First-principles data

Task: estimate the DFT (PBEsol) result for Cu3ScP2 [P-3m1].
Answer: density of states within about 0.2 eV of the Fermi level 0.102 states/eV per atom, shear modulus (Hill average) 33.66 GPa, Young's modulus (Hill average) 93.18 GPa, elastic constant C11 252.1 GPa, elastic constant C12 125.9 GPa and elastic constant C13 84.94 GPa

Q: What does SCAN+rVV10 give for Pt3Sc2Mg2 [R-3m] ((0001)-plane biaxial strain: -1.5%)?
A: The density of states within about 0.2 eV of the Fermi level is 0.506 states/eV per atom, the energy relative to the unstrained cell is 6.167 meV/atom and the mean in-plane stress, positive in tension is -3.525 GPa.

Q: What does PBEsol+SOC give for IrNdP [I4_1md]?
A: The density of states within about 0.2 eV of the Fermi level is 1.994 states/eV per atom, the largest spin moment on one atom is 2.898 μB and the largest orbital moment on one atom, in size is 1.974 μB.

Q: What does DFT (PBEsol) give for beta-WB ((001)-plane biaxial strain: +1.2%)?
A: The density of states within about 0.2 eV of the Fermi level is 0.423 states/eV per atom, the mean Fermi velocity is 6.441 10⁵ m/s, the energy relative to the unstrained cell is 5.409 meV/atom and the mean in-plane stress, positive in tension is 6.676 GPa.

Task: estimate the DFT (r2SCAN) result for InZnGeAs3 [Cm] ((001)-plane biaxial strain: +3%).
Answer: density of states within about 0.2 eV of the Fermi level 0.026 states/eV per atom, energy relative to the unstrained cell 14.84 meV/atom and mean in-plane stress, positive in tension 3.144 GPa

Q: What does TPSS give for γ-AlTi [P4/mmm] (+0.5% strain applied along the [001] axis)?
A: The density of states within about 0.2 eV of the Fermi level is 0.888 states/eV per atom and the mean Fermi velocity is 3.742 10⁵ m/s.

Task: estimate the DFT (LDA) result for B2 RhAl [Pm-3m] (+2% biaxial strain in the (110) plane, other dimensions held).
Answer: density of states within about 0.2 eV of the Fermi level 0.354 states/eV per atom and mean Fermi velocity 4.858 10⁵ m/s

Task: estimate the DFT (PBEsol) result for GaAlPd5Ag [I4mm] (at the lattice parameters of MgPd5AlGa).
Answer: density of states within about 0.2 eV of the Fermi level 0.381 states/eV per atom

Q: What does r2SCAN+D3(BJ)-ATM give for NbZrHfSb [I4/mmm] (at the lattice parameters of ZrTiNbSb)?
A: The density of states within about 0.2 eV of the Fermi level is 0.527 states/eV per atom.

Task: estimate the LAK result for GaNi2Ti [P4/mmm] ((001)-plane biaxial strain: -1.6%).
Answer: density of states within about 0.2 eV of the Fermi level 0.718 states/eV per atom and mean Fermi velocity 3.288 10⁵ m/s

Task: estimate the LDA+SOC result for PtGe [P-6m2].
Answer: density of states within about 0.2 eV of the Fermi level 0.214 states/eV per atom and mean Fermi velocity 4.450 10⁵ m/s

Task: estimate the hybrid DFT (HSE06) result for LiPtBa4 [C2/m].
Answer: density of states within about 0.2 eV of the Fermi level 0.692 states/eV per atom

Q: What does MS-PBEl give for Al4CuIr3 [Pmmm]?
A: The density of states within about 0.2 eV of the Fermi level is 0.372 states/eV per atom.

Task: estimate the MS-PBEl result for CuPdLa2Sb2O2 [P-4m2].
Answer: density of states within about 0.2 eV of the Fermi level 0.444 states/eV per atom

Q: What does MS1 give for Ag4NiSc5 [P4/mmm]?
A: The density of states within about 0.2 eV of the Fermi level is 0.709 states/eV per atom.

Q: What does MS2 give for Ir7Ti [Fm-3m]?
A: The density of states within about 0.2 eV of the Fermi level is 0.710 states/eV per atom.